Simulation summary

Task: estimate the RPBE result for indium substituting for lead in SrPbNb2O6 in P4/mmm (substituted fraction x = 1/4) (remark: doubtful: it includes the strain energy of another functional's geometry).
Answer: substitution energy -0.82 eV

Q: What does PET-OMAD-S (machine-learned potential) give for antimony substituting for silicon (next to 3 Ge, 5 Mo and 2 Si) in Mo3GeSi5 in Fmm2 (substituted fraction x = 1/15)?
A: The substitution energy is 2.12 eV.

Q: What does PET-OMat-S (machine-learned potential) give for silver substituting for rhodium in LiRh2As in Fm-3m (substituted fraction x = 1/16)?
A: The substitution energy is 1.77 eV.

Task: estimate the PET-OMat-S (machine-learned potential) result for Bi substituting for Si in GeSiO4 in Cmmm (1 in 4).
Answer: substitution energy 7.55 eV

Q: What does LDA give for sulfur substituting for selenium (site 1 of 2) in Cd3Se2Te in P21 (substituted fraction x = 1/8) (remark: doubtful: it includes the strain energy of another functional's geometry)?
A: The substitution energy is -0.32 eV.

Q: What does SevenNet-l3i5 (machine-learned potential) give for Hf substituting for W (site 1 of 2) in W3MoSi8 in P2/m (1 in 6)?
A: The substitution energy is -0.12 eV.

Q: What does PBEsol give for chlorine substituting for tellurium in Pb2STe in R-3m (substituted fraction x = 1/7)?
A: The substitution energy is -0.50 eV.

Task: estimate the PET-MAD-S 1.6 (machine-learned potential) result for silver substituting for iridium in C15 YIr2 in Fd-3m (substituted fraction x = 1/16).
Answer: substitution energy 1.24 eV

Task: estimate the PET-OMat-S+D3(BJ) (machine-learned potential) result for I substituting for S (next to 3 Pt) in SnPtS4 in P-3m1 (1 in 16).
Answer: substitution energy 0.61 eV

Q: What does optB88-vdW give for arsenic substituting for selenium (site 2 of 3) in TaMoSSe3 in P3m1 (substituted fraction x = 1/12) (remark: doubtful: it includes the strain energy of another functional's geometry)?
A: The substitution energy is 1.36 eV.

Q: What does PET-OMat-S (machine-learned potential) give for niobium substituting for tantalum in TaMoS2Se2 in P-6m2 (substituted fraction x = 1/4) (remark: doubtful: it includes the strain energy of another functional's geometry)?
A: The substitution energy is 0.09 eV.

Q: What does r2SCAN give for Pb substituting for Bi (site 2 of 2) in a sheet of Bi2InSbS2Te4 (1 in 4)?
A: The substitution energy is 0.36 eV.